r²SCAN on HSE06 geometries run on o-hafnia (Pca2_1), Al_{Hf}, charge +1, spin 1, about C1 symmetry, nucleus: O with 1 Al at 1.95 Å and 2 Hf at 2.05 to 2.20 Å, 2.42 Å from the atom with the most spin (remark: a lower, rearranged state exists; the electron may be partly the host's own) finished: C_Q(¹⁷O) = -1.80 MHz, local spin population from Voronoi analysis = 0.191 electrons